DFT results

According to transition-state theory on r²SCAN+rVV10 (no better than guessing on published processes), the initial uptake of tricarbonyl(trimethylenemethane)ruthenium after the inhibitor benzaldehyde (100 Pa; a full layer wherever it stays) on bare Ru(0001) surface versus a methylated amorphous SiO₂ surface used to model SiOCH, with 2.8 Si-CH₃ and 1.4 OH per nm² (precursor partial pressure 10 Pa) (remark: this method missed its lab check on sticking probabilities; first steps on ideal surfaces, not a film's selectivity; one patch of a glass that a learned potential made; the slab may have a lower form; this approach missed its lab check on selectivity; uptake on Ru(0001) may be too high; uptake on SiOCH is rough) has a log10 uptake rate on Ru(0001) minus log10 uptake rate on SiOCH at 150 °C of -6.5.